intermetallic Ti4IrGa [C2/m] by r²SCAN -> computed E_gap with SO coupling 0.00 eV